According to r2SCAN, an H atom (neighbours Ga at 1.63 Å (which has 3 O), Zn at 1.71 Å (3 O); nearest O at 2.50 and 2.77 Å; H at 2.27 Å) at an O vacancy holding two H (charge 0; as two H on metals; the missing O was bonded to 2 Ga and 1 Zn; nearest metals Ga at 1.9 Å, Ga at 2.0 Å, Zn at 2.2 Å, Ga at 3.1 Å and Ga at 3.2 Å) in amorphous oxide with a metal composition of In:Ga:Zn = 1:3:2 (remark: such values missed their lab check, which had only other elements; a learned potential made the glass) has a quadrupolar coupling C_Q(²H) of 0.094 MHz and an EFG asymmetry parameter η of 0.10.
At the r2SCAN level, an H atom (neighbours Zn at 1.68 Å (which has 3 O), Ga at 1.90 Å (4 O), Zn at 2.22 Å (4 O); nearest O at 2.42 and 2.46 Å) at an O vacancy holding one H (charge -1; as H on metal; the missing O was bonded to 2 Ga and 2 Zn; nearest metals Ga at 1.3 Å, Zn at 1.8 Å, Zn at 2.0 Å, Zn at 3.1 Å and Ga at 3.6 Å) in amorphous oxide with a metal composition of In:Ga:Zn = 1:3:6 (remark: such values missed their lab check, which had only other elements; a learned potential made the glass; metals trap two of the electrons, and in HSE06 such forms are almost never as stable as charge +1; includes a lasting rearrangement of the glass) shows a quadrupolar coupling C_Q(²H) of 0.041 MHz and an EFG asymmetry parameter η of 0.31.
According to r2SCAN, an H atom (neighbours Ga at 1.77 Å (which has 4 O), In at 1.83 Å (4 O); nearest O at 2.29 and 2.48 Å) at interstitial H (charge -1; as H on metal; nearest metals Ga at 1.8 Å, In at 1.8 Å, Zn at 2.9 Å, In at 3.0 Å and In at 3.3 Å) in amorphous oxide with a metal composition of In:Ga:Zn = 3:1:2 (remark: such values missed their lab check, which had only other elements; a learned potential made the glass; usually not the lowest form at this charge) has a quadrupolar coupling C_Q(²H) of 0.054 MHz and an EFG asymmetry parameter η of 0.49.
According to LAK on r2SCAN geometries, an H atom (neighbours Zn at 1.61 Å (which has 3 O), Ga at 1.90 Å (5 O); nearest O at 2.55 and 2.55 Å) at an O vacancy holding one H (charge -1; as H on metal; the missing O was bonded to 1 In, 1 Ga and 1 Zn; nearest metals In at 1.6 Å, Ga at 1.7 Å, Zn at 2.5 Å, Zn at 2.7 Å and Ga at 3.7 Å) in InGaZnO4 in the amorphous phase (remark: such values missed their lab check, which had only other elements; a learned potential made the glass; metals trap two of the electrons, and in HSE06 such forms are almost never as stable as charge +1) has a quadrupolar coupling C_Q(²H) of 0.063 MHz and an EFG asymmetry parameter η of 0.32.
According to LAK on r2SCAN geometries, an H atom (of a hydroxyl; nearest O at 0.974 and 2.25 Å; its O has In at 2.10 Å (which has 5 O), In at 2.23 Å (5 O), In at 2.30 Å (5 O)) at interstitial H (charge -1; as a hydroxyl; nearest metals In at 2.4 Å, In at 2.7 Å, In at 2.7 Å, In at 2.7 Å and In at 2.8 Å) in amorphous In-Zn mixed oxide with a molar In-to-Zn ratio of 5:1 (remark: such values missed their lab check, which had only other elements; a learned potential made the glass; it may ionize in a larger cell; metals trap two of the electrons, and in HSE06 such forms are almost never as stable as charge +1) has a quadrupolar coupling C_Q(²H) of 0.269 MHz and an EFG asymmetry parameter η of 0.04.
According to HSE06 on r2SCAN geometries, an H atom (neighbours Ga at 1.66 Å (which has 3 O), In at 2.26 Å (5 O); nearest O at 2.65 and 2.79 Å) at an O vacancy holding two H (charge +2; as one H on metal and a hydroxyl; the missing O was bonded to 2 In and 1 Ga; nearest metals Ga at 1.9 Å, In at 2.3 Å, In at 2.3 Å, Ga at 3.6 Å and In at 3.7 Å) in amorphous In-Ga oxide (In:Ga = 1:1) (remark: such values missed their lab check, which had only other elements; a learned potential made the glass) has a quadrupolar coupling C_Q(²H) of 0.062 MHz and an EFG asymmetry parameter η of 0.24.
According to HSE06 on r2SCAN geometries, an H atom (of a hydroxyl; nearest O at 1.025 and 1.54 Å; its O has In at 2.08 Å (which has 4 O), In at 2.14 Å (6 O)) at an O vacancy holding two H (charge +2; as one H on metal and a hydroxyl; the missing O was bonded to 3 In and 1 Ga; nearest metals In at 2.1 Å, Ga at 2.1 Å, In at 2.4 Å, In at 2.6 Å and In at 3.3 Å) in amorphous In-Ga mixed oxide with a molar In-to-Ga ratio of 2:1 (remark: such values missed their lab check, which had only other elements; a learned potential made the glass) has a quadrupolar coupling C_Q(²H) of 0.142 MHz and an EFG asymmetry parameter η of 0.16.
According to HSE06 on r2SCAN geometries, an H atom (of a hydroxyl; nearest O at 1.022 and 1.47 Å; its O has Zn at 1.98 Å (which has 4 O), Zn at 2.00 Å (4 O), Zn at 2.09 Å (4 O)) at interstitial H (charge +1; as a hydroxyl; nearest metals Zn at 2.3 Å, Zn at 2.3 Å, Zn at 2.7 Å, Zn at 2.7 Å and Ga at 2.8 Å) in amorphous oxide with a metal composition of In:Ga:Zn = 2:1:3 (remark: such values missed their lab check, which had only other elements; a learned potential made the glass) has a quadrupolar coupling C_Q(²H) of 0.146 MHz and an EFG asymmetry parameter η of 0.08.
According to r2SCAN, an H atom (of a hydroxyl; nearest O at 0.973 and 2.35 Å; its O has Ga at 1.94 Å (which has 4 O), Zn at 2.19 Å (5 O), Zn at 2.31 Å (4 O)) at interstitial H (charge +1; as a hydroxyl; nearest metals Zn at 2.4 Å, Ga at 2.5 Å, In at 2.7 Å, Zn at 2.8 Å and Ga at 3.1 Å) in amorphous oxide with a metal composition of In:Ga:Zn = 2:1:1 (remark: such values missed their lab check, which had only other elements; a learned potential made the glass) has a quadrupolar coupling C_Q(²H) of 0.277 MHz and an EFG asymmetry parameter η of 0.03.
At the LAK on r2SCAN geometries level, an H atom (of a hydroxyl; nearest O at 0.969 and 2.01 Å; its O has Zn at 1.95 Å (which has 4 O), Zn at 2.03 Å (4 O), In at 2.18 Å (5 O)) at interstitial H (charge -1; as a hydroxyl; nearest metals Zn at 2.3 Å, Zn at 2.5 Å, In at 2.5 Å, In at 2.8 Å and Ga at 3.0 Å) in amorphous In-Ga-Zn oxide (In:Ga:Zn = 3:1:1) (remark: such values missed their lab check, which had only other elements; a learned potential made the glass; metals trap two of the electrons, and in HSE06 such forms are almost never as stable as charge +1; includes a lasting rearrangement of the glass) shows a quadrupolar coupling C_Q(²H) of 0.289 MHz and an EFG asymmetry parameter η of 0.02.
According to HSE06 on r2SCAN geometries, an H atom (neighbours Zn at 1.64 Å (which has 4 O), Zn at 1.66 Å (3 O); nearest O at 2.38 and 2.42 Å) at interstitial H (charge -1; as H on metal; nearest metals Zn at 1.6 Å, Zn at 1.7 Å, Zn at 2.7 Å, Zn at 2.7 Å and Zn at 2.8 Å) in amorphous In-Zn oxide (In:Zn = 1:5) (remark: such values missed their lab check, which had only other elements; a learned potential made the glass; usually not the lowest form at this charge; the sign means little, as η is near 1) has a quadrupolar coupling C_Q(²H) of 0.048 MHz and an EFG asymmetry parameter η of 0.98.
At the LAK on r2SCAN geometries level, an H atom (of a hydroxyl; nearest O at 0.970 and 2.42 Å; its O has In at 2.15 Å (which has 6 O), In at 2.16 Å (5 O), In at 2.64 Å (6 O)) at interstitial H (charge +1; as a hydroxyl; nearest metals In at 2.5 Å, In at 2.6 Å, In at 2.9 Å, In at 3.2 Å and Zn at 3.2 Å) in amorphous In-Zn oxide (In:Zn = 1:1) (remark: such values missed their lab check, which had only other elements; a learned potential made the glass; includes a lasting rearrangement of the glass) shows a quadrupolar coupling C_Q(²H) of 0.290 MHz and an EFG asymmetry parameter η of 0.05.